Computed values

Task: estimate the SevenNet-l3i5+D3(BJ) (machine-learned potential) result for the (11-20) surface of NaBeSb (space group P63/mmc) (6.2 Å film).
Answer: surface energy per unit area 0.98 J/m²

Task: estimate the PBEsol result for a (100) slab of In1 Pd2 Y2 (space group P4/mbm) (t_film = 3.8 Å).
Answer: surface energy per unit area 1.42 J/m²

Task: estimate the EAM (force field) result for a (101) slab of Mo1 Ta6 (space group I4/mmm) (t_film = 9.6 Å).
Answer: surface energy per unit area 2.47 J/m²

Task: estimate the MACE-MPA-0 (machine-learned potential) result for a (110) slab of Au2 Cs1 P1 (space group Cmcm) (t_film = 8.7 Å).
Answer: surface energy per unit area 0.42 J/m²

Q: What does SG4 give for a (001) slab of Sc1 Zn3 Zr1 (space group Cmcm) (t_film = 8.5 Å) (remark: doubtful: it includes the strain energy of another functional's geometry)?
A: The surface energy per unit area is 1.76 J/m².

Task: estimate the EAM (force field) result for the (110) surface of Ti5Pt4Pd (space group P4/mmm) (7.9 Å film).
Answer: surface energy per unit area 1.70 J/m²

Task: estimate the HSE06 result for the (100) surface of TaGeSb (space group P4/nmm) (7.4 Å film) (remark: doubtful: it includes the strain energy of another functional's geometry).
Answer: surface energy per unit area 1.68 J/m²

Q: What does optB88-vdW give for a (100) slab of La1 P2 Rh2 (space group I4/mmm) (t_film = 4.1 Å) (remark: doubtful: it includes the strain energy of another functional's geometry)?
A: The surface energy per unit area is 1.63 J/m².

Task: estimate the r²SCAN result for the (11-20) surface of PdNiAuIn2 (space group P3m1) (4.4 Å film).
Answer: surface energy per unit area 0.93 J/m²

Task: estimate the PBEsol result for a (11-20) slab of Cl6 In1 Rb1 Sn1 (space group P312) (t_film = 7.0 Å).
Answer: surface energy per unit area 0.08 J/m²

Q: What does TM give for a (110) slab of Hf1 Ir2 Sc1 (space group P4/mmm) (t_film = 6.6 Å) (remark: doubtful: it includes the strain energy of another functional's geometry)?
A: The surface energy per unit area is 2.28 J/m².

Task: estimate the MEAM (force field) result for a (0001) slab of iridium (space group P63/mmc) (t_film = 11.1 Å).
Answer: surface energy per unit area 2.82 J/m²